Simulation summary

Calculations on indium incorporated on the tin sublattice in AuCu₄Sn (F-43m, no. 216) (1/4 substitution) with PBEsol yield a density of states within about 0.4 eV of the Fermi level of 0.369 states/eV per atom.